Calculations on bis(tert-butylimido)bis(dimethylamido)molybdenum adsorbed on a full inhibitor layer of aniline (bound by aniline → C6H6N* + ½ H2; 2.0 per nm²), less one molecule per cell, on bare W(110) (1.48 nm² cell) with r2SCAN+rVV10 (remark: not checked against measurements) yield a molecular adsorption energy (negative if bound) of -2.56 eV.
With rev-vdW-DF2//r2SCAN+rVV10, we obtain for bis(cyclopentadienyl)dimethylhafnium adsorbed on methylated amorphous SiO2 (a model of SiOCH), with 2.8 Si-CH3 and 1.4 OH per nm² (1.45 nm² cell) (remark: not checked against measurements; one patch of a glass that a learned potential made; the slab may have a lower form) a molecular adsorption energy (negative if bound) of -0.67 eV.
With r2SCAN+rVV10, we obtain for tricarbonyl(trimethylenemethane)ruthenium adsorbed on a full inhibitor layer of benzotriazole (bound by benzotriazole → C6H4N3* + ½ H2; 5.0 per nm²), less one molecule per cell, on bare TiN(100) (1.78 nm² cell) (remark: not checked against measurements) a molecular adsorption energy (negative if bound) of -0.44 eV.
With optB88-vdW//r2SCAN+rVV10, we obtain for bis(ethylcyclopentadienyl)ruthenium adsorbed on a full inhibitor layer of 2,2,6,6-tetramethyl-3,5-heptanedione (enol) (bound by Hthd + NH2* → C11H19O2* + NH3; 1.7 per nm²) on amorphous Si3N4 with 4.3 NH2 and 4.3 NH per nm² (1.16 nm² cell) (remark: not checked against measurements; one patch of a glass that a learned potential made; the slab has a lower form) a molecular adsorption energy (negative if bound) of -1.08 eV.
With rev-vdW-DF2//r2SCAN+rVV10, we obtain for (1-ethyl-1,4-cyclohexadiene)(ethylbenzene)ruthenium adsorbed on a-Al$_2$O$_3$ with an OH site density of 7.2 sites/nm² (supercell area of 1.11 nm²) (remark: not checked against measurements; one patch of a glass that a learned potential made; the slab has a lower form) a molecular adsorption energy (negative if bound) of -1.06 eV.
Calculations on (benzene)(1,3-cyclohexadiene)ruthenium adsorbed on a-HfO$_2$ with an OH site density of 6.7 sites/nm² (supercell area of 1.19 nm²) with optB88-vdW//r2SCAN+rVV10 (remark: not checked against measurements; one patch of a glass that a learned potential made) yield a molecular adsorption energy (negative if bound) of -1.34 eV.
With optB88-vdW//r2SCAN+rVV10, we obtain for bis(ethylcyclopentadienyl)ruthenium adsorbed on a full inhibitor layer of pivalic acid (bound by tBuCOOH → C5H9O2* + ½ H2; 3.8 per nm²), less one molecule per cell, on bare Ru(0001) (1.57 nm² cell) (remark: not checked against measurements; the inhibitors move aside, over an unknown barrier) a molecular adsorption energy (negative if bound) of -0.81 eV.
Calculations on tetrakis(tert-butoxo)hafnium adsorbed on clean (111) facet of Cu (supercell area of 1.48 nm²) with r2SCAN+rVV10 yield a molecular adsorption energy (negative if bound) of -1.62 eV.